compound & space group & case & functional & result \\
\hline
SnAu4Sb3 & Pm-3m & recoil-free γ-ray resonance absorption by tin-119 & DFT (r2SCAN) & isomer shift (IS) at the Sn site relative to CaSnO3 or SnO2 2.51 mm/s; Sn quadrupole splitting 0.00 mm/s \\
inverse spinel Al2NiO4 & Imma & - & r2SCAN+U & K0 226 GPa \\
Cd2Rb3F7 & I4/mmm & - & DFT (r2SCAN) & hole effective mass in the ab plane 1.3 m₀ \\
Mg2TiTaN4 & P2/m & - & DFT (r2SCAN) & real part of the dielectric function at 633 nm 5.1; optical dielectric constant (imaginary part, 633 nm) 0.44 \\